At the DFT-HSE06 level, the ($\mathrm{C_{Si}}$ + $\mathrm{Cr_{i}}$) complex in silicon (M$_{tot}$ = 5 μ_B at q = +1, M$_{tot}$ = 4 μ_B at q = 0, metastable state at q = +1) (remark: the pair isn't bound at some charges; the carrier changes its orbital on the way; such barriers missed their lab check, and real ones can be far lower) shows a height of the crossing point above the initial-state minimum in the configuration coordinate diagram, hole capture at q = 0 of 0.00 eV.